When Ba₂Y₃Si₂O₈F₅ in No. 32 is calculated with r2SCAN, the αe is 3.33, the conduction-band polaron binding energy is 175 meV, the m*_pol (electron) is 1.2 m₀ and the average energy of the polar longitudinal-optic modes is 50 meV.

We ran r2SCAN on SrZnAsF in No. 129 and found that its αe is 1.05, its conduction-band polaron binding energy is 34 meV, its m*_pol (electron) is 0.30 m₀ and its average energy of the polar longitudinal-optic modes is 31 meV.

When La₂YScSe₆ in No. 14 is calculated with r2SCAN+rVV10 and r2SCAN, the αe is 2.01, the conduction-band polaron binding energy is 55 meV, the m*_pol (electron) is 1.6 m₀, the hole Fröhlich parameter αh is 1.32, the polaron binding energy Ep (holes) is 36 meV and the hole polaron effective mass is 0.58 m₀.

We ran r2SCAN on scheelite-type strontium molybdate and found that its αe is 5.25, its conduction-band polaron binding energy is 277 meV, its hole Fröhlich parameter αh is 5.79 and its average energy of the polar longitudinal-optic modes is 48 meV.